DFT results

wurtz-stannite CdCu2S4Si, Hf atom occupying a Cu lattice site, 1 of 8 replaced
functional: GGA-PBEsol
total spin moment per cell: 0.979 μB
maximum site-projected spin moment: 0.311 μB

Cs4Pd2TeSe3 (Pm)
functional: HSE
ρ: 5.324 g/cm3
mean nearest-neighbor separation: 2.976 angstrom
a: 7.855 angstrom
lattice parameter b: 3.894 angstrom
c: 11.31 angstrom
β (conventional cell): 90.43 deg

TaMo3 (Fm-3m)
functional: r²SCAN
a: 6.364 angstrom
ρ: 12.08 g/cm3
mean nearest-neighbor separation: 2.756 angstrom
smallest interatomic separation: 2.756 angstrom

Mg3Pb4Se7 (C2/m)
functional: GGA-PBEsol
formation enthalpy: -0.79 eV/atom

CaGa4V2 (I4/mmm)
functional: HSE
DOS within ~0.4 eV of EF: 0.368 states/eV per atom

AsCsNa2 (Pmmn), Li atom occupying a Na lattice site, 1 of 16 replaced
functional: r²SCAN
a: 5.061 angstrom
lattice parameter b: 7.145 angstrom
c: 7.418 angstrom
doped-site bond distance d_avg, averaged over the 6 nearest neighbours: 2.892 angstrom
change in average atomic volume: -1.313 %

AgAl5 (P4/mmm), Ga substituting for Al (site 1 of 3), 1 in 20
functional: HSE
DOS within ~0.4 eV of EF: 0.323 states/eV per atom

Mg3Y3Au2Cu (P-62m), (10-10) surface, 13.0 Å film
functional: r²SCAN
mean nearest-neighbor separation: 2.837 angstrom
vertical distance between the film's topmost and bottommost nuclei: 11.61 angstrom
smallest interatomic separation: 2.673 angstrom